Calculated properties

bare (001) surface of monoclinic HfO2, surface Hf atom (bonded to H and 6 O; 1.1 Å below the adsorbate-free surface's top heavy atom) beside reacted trisilylamine (split into H8NSi3 (on Hf and O) and H (on Hf)), coverage 0.95 per nm²
functional: PBEsol ΔSCF on r²SCAN+rVV10 geometries
remark: its lab check passed, but had no case like this; the surface is metastable, as it has a lower form; other products may be lower; less sure for a transition metal in a compound
Hf 4f7/2 binding energy shift relative to the substrate peak: 0.00 eV

zincblende InP (F-43m), Be(In)–N(P), charge +2, Cs symmetry, local vibrational mode: the highest of 9 found about its light atoms, shared by the defect's Be and N
functional: DFT (r2SCAN)
mode kinetic energy fraction on the defect N: 0.59
mode kinetic energy fraction on the defect Be: 0.34
squared amplitude of the normalized mass-weighted eigenvector on a P atom 1.62 Å from the defect N: 0.07
angular deviation from ⟨111⟩ of the motion of the nitrogen atom in the defect: 13 degrees

4H-CSi, B(C)–Mg(Si), 4H polytype, charge 0, spin 1/2, on the hexagonal site of Si and the quasi-cubic site of C, about C1 symmetry, nucleus: Si with 4 C at 1.86 to 1.88 Å, 1.86 Å from the atom with the most spin
functional: r²SCAN on HSE06 geometries
remark: this charge is never the stable one
spin density integrated over the atom's Voronoi cell: 0.000 electrons

GaN(10-10), with one NH2 on each top Ga and one H on each top N, after adsorbing 8.1 HF per nm², reaction HF(g) → HF(surface, split or whole), 0.99 nm² cell
functional: r²SCAN+rVV10
remark: not checked against measurements
ΔE_r averaged over coverage from 0 to this value: -1.38 eV
mean reaction energy between 6.1 nm⁻² and this coverage: -1.24 eV

amorphous InGaZnO_x (In/Ga/Zn molar ratio 3/2/1), In atom (with a share of the trapped electrons; neighbours O at 2.15, 2.23, 2.23 and 2.33 Å; nearest metal Zn at 2.97 Å; 1.74 Å from the defect) at an O vacancy (charge 0; the missing O was bonded to 1 In, 1 Ga and 2 Zn; nearest metals In at 1.7 Å, Zn at 1.9 Å, Zn at 2.2 Å, Ga at 2.6 Å and In at 3.6 Å)
functional: HSE06 ΔSCF on r²SCAN geometries
remark: not checked against measurements; a learned potential made the glass; includes a lasting rearrangement of the glass
core-electron binding energy shift ΔCEBE of In 3d from the In mean in the defect-free film: -0.42 eV

rhombohedral BaTiO3 (R3m), Be on Ba's site
functional: hybrid DFT (HSE06)
lowest value of q among the stable charge states: 0.00 e

adsorbed CHC on Rh(100)
functional: RPBE//rev-vdW-DF2
remark: the same calculation in rev-vdW-DF2 missed its lab check
formation energy referenced to gas-phase CH4 and H2: 2.51 eV

Si monovacancy in the vicinity of the Si0.75Ge0.25(110)/SiO2 interface with Si0.75Ge0.25 biaxially strained to the Si lattice parameter, 8.7 Å into the Si0.75Ge0.25 from interface 1, at a site bonded to 3 Ge + 1 Si
functional: DFT (r2SCAN)
remark: one site in one model; shallow levels aren't counted
equilibrium trap charge state with the Fermi level at E_v of Si0.75Ge0.25: 0.00 e
stable charge state at the CBM of Si0.75Ge0.25: -1 e

interstitial H near the interface of Si3N4 on the polar faces of GaN, 1.0 Å into the amorphous Si3N4 from interface 1, the Ga face, (0001), of GaN against Si3N4, bonded to 1 N at charge +1, bonded to 1 Si at charge -1
functional: hybrid DFT (HSE06)
remark: one site in one model; a metastable level; the defect moves or rebonds away from this site; this method missed its lab check
thermodynamic charge-state transition energy (0/-1) from the valence band top of GaN: 1.37 eV
CTL (0/-1) depth below the GaN CBM: 1.84 eV
0/-1 trap level above the valence band edge of amorphous Si3N4: 0.87 eV
(0/-1) charge transition level below the CBM of amorphous Si3N4: 3.58 eV

rutile GeO2 (P42/mnm), interstitial Sb (Sb(i)) diffusion, path: the lowest for long-range travel, charge +3
functional: DFT (PBEsol)
remark: a rival form or path lies close; not checked against measurements
lowest eigenvalue of the saddle-point elastic dipole tensor relative to the orientation-averaged ground state (positive for lattice expansion): -14.7 eV
middle eigenvalue of ΔP = P_saddle − ⟨P_ground state⟩, with ⟨ ⟩ the average over orientations (positive for lattice expansion): 3.0 eV
largest eigenvalue of ΔP_ij = P_ij(saddle) − ⟨P_ij(ground state)⟩ averaged over orientations (positive for lattice expansion): 11.6 eV

the gas-phase oxidative addition MoHCp(CO)2 + SiH2Cl2 → MoH(SiH2Cl)CpCl(CO)2
functional: ωB97X-D3(BJ)
net charge on the Mo atom in reactant 1 by Hirshfeld partitioning: 0.36 e
d(Si–Cl) of the reacting bond in the second reactant: 2.04 angstrom
MBO(Si–Cl) for the reacting bond in the second reactant: 1.18
Hirshfeld charge on Si in the second reactant: 0.35 e

α-Al2O3, C(O)–Cu(i), charge +1, spin 1, about C1 symmetry
functional: r²SCAN on HSE06 geometries
summed spin population Σρ(Al): 0.13 electrons
summed spin population Σρ(C): 0.93 electrons
summed spin population Σρ(Cu): 0.50 electrons
summed spin population Σρ(O): 0.43 electrons

vitreous Hf2Si2O5N2, reaction Si-O + HBr → Si-Br + H-O of one molecule with one Si-O bond, at one 1.68 Å bond picked as typical, with the attacked Si bonded to 2 O and 2 N, and the leaving O to 1 Si and 2 Hf at angles of 92° and 127° to the bond
functional: r²SCAN+rVV10
remark: this method missed its lab check on reaction energies; a learned potential made the glass; other bonds change too; the search is unsure in glasses with a metal; the molecule falls apart with no barrier; the attacked bond doesn't fully break
reaction free energy (25 °C, 1 bar of each gas): 1.49 eV
reaction free energy (400 °C, 1 bar of each gas): 2.09 eV
reaction free energy (900 °C, 1 bar of each gas): 2.86 eV

B2Zr (P6/mmm), interstitial Na (Na(i)) diffusion
functional: DFT (r2SCAN)
remark: not checked against measurements
barrier to migration parallel to the (001) plane: 0.79 eV
barrier to long-range 3D migration: 1.96 eV

C_O near the a-SiO2/a-InGaZnO4 interface, 4.0 Å into the amorphous InGaZnO4 from interface 1
functional: hybrid DFT (HSE06)
remark: one site in one model; a metastable level; the glass itself may hold the carrier; includes a wider rearrangement of the stack; an unsure charge correction; this method missed its lab check
+5/+4 trap level above the valence band edge of amorphous InGaZnO4: 0.47 eV

Si2Zr (Cmcm), Re impurity, rich limits set by the pure elements or spontaneous vacancies, ignoring other compounds
functional: optB86b-vdW on r²SCAN geometries
remark: the same calculation in r2SCAN missed its lab check; this route is in doubt
equilibrium activation energy for diffusion by the Zr vacancy mechanism, relative to its most stable site (Zr-rich limit): 9.64 eV
equilibrium activation energy for diffusion by the Zr vacancy mechanism, relative to its most stable site (Si-rich limit): 5.62 eV

amorphous oxide of Ga and Zn in the atomic ratio 5:1, O atom (bonded to 3 Ga; to 2 Ga and 1 Zn without the defect; 2.59 Å from the defect) at interstitial H (charge -1; as H on metal; nearest metals Ga at 1.6 Å, Zn at 2.0 Å, Ga at 3.1 Å, Zn at 3.1 Å and Zn at 3.2 Å)
functional: LAK on r²SCAN geometries
remark: such values missed their lab check; a learned potential made the glass; usually not the lowest form at this charge; includes a lasting rearrangement of the glass
C_Q (e²qQ/h) of ¹⁷O: 3.48 MHz

a shorted capacitor of polar (Pca21) Hf0.5Zr0.5O2 (001) between N-ended ZrN(111) electrodes, 8 cation planes thick, ordered alloy, rock-salt ZrN strained to fit the film, abrupt single-domain model, polarization counted from cubic fluorite
functional: TASK on r²SCAN+rVV10 geometries
remark: not checked against measurements; the electrode is strained by up to 6.7%; an electrode reconstructed
out-of-plane electric field E_film (negative if opposed to the polarization P): 2.9 MV/cm

amorphous InGaZnO_x (In/Ga/Zn molar ratio 1/4/1), In atom (bonded to 5 O; 3.60 Å from the defect) at interstitial H (charge -1; as H on metal; nearest metals Ga at 1.8 Å, In at 1.9 Å, Ga at 2.2 Å, Ga at 3.2 Å and Ga at 3.3 Å)
functional: DFT (r2SCAN)
remark: not checked against measurements; a learned potential made the glass; usually not the lowest form at this charge; includes a lasting rearrangement of the glass; without the cell's charged background, about 0.2 eV higher per unit of positive charge; with the core hole its sign may differ
In 1s binding energy shift without final-state effects, relative to the In average in the defect-free film: -0.33 eV
initial-state ΔBE(In 1s) vs. the same atom without the defect: -0.53 eV

Ni(CO)4(ads) on NiAl(100) with Al termination
functional: rev-vdW-DF2
remark: this method missed its lab check on binding energies; some starts fell apart, so it may be short-lived
harmonic ΔG_ads at 200 °C, 10 Pa: -0.70 eV
harmonic ΔG_ads at 300 °C, 10 Pa: -0.40 eV
harmonic ΔG_ads at 400 °C, 10 Pa: -0.10 eV

SiO2 on the polar faces of 4H-SiC, Si atom (bonded to 4 C at 1.74 to 1.90 Å; 2.8 Å from the defect's centre; 3.7 Å into the 4H-SiC from the interface at the Si face (0001) of 4H-SiC) at a Si vacancy (charge +1; spin moment 1 μB; 5.8 Å into the 4H-SiC from the interface at the Si face (0001) of 4H-SiC) in a stack
functional: HSE06 ΔSCF
remark: atoms' shifts narrowly missed their lab check; one small model of the interface; the mean of any spin-split line; atoms move off their sites; the frozen core made Si's shifts 12% too large in test molecules
Si 2p core-level shift relative to the same atom in the defect-free structure: 0.53 eV

BN (F-43m), Si on B's site next to a vacancy of N, charge 0, spin 1, about C3v symmetry, nucleus: B with 3 N at 1.54 to 1.56 Å and 1 Si at 2.18 Å, 2.18 Å from the atom with the most spin, mean of 3 alike
functional: hybrid DFT (HSE06)
e²qQ/h for ¹¹B: 0.47 MHz
electric field gradient asymmetry parameter: 0.12
spin density integrated over the atom's Voronoi cell: 0.357 electrons
PAW-sphere s spin population of the atom: 0.039 electrons
spin-up minus spin-down p occupation in the atom's PAW sphere: 0.187 electrons

SiMe3(NMe2) adsorbed on Si(100)-(2×1), with one Br on each dimer atom, coverage 0.85 per nm², intact
functional: r²SCAN+rVV10
sum of the net atomic Bader charges over the adsorbate: 0.03 e
shift in the local vacuum level above the surface upon adsorption: -0.24 eV

HfO4Zr (Pc), Ta(Hf)–V(Zr), polar orthorhombic phase, Hf and Zr in alternate (001) planes, charge -3
functional: DFT (r2SCAN)
remark: such values missed their lab check
initial-state O 1s core-level shift ΔE_B with respect to the perfect crystal for the atom at 4.2 Å from the defect centre: -1.09 eV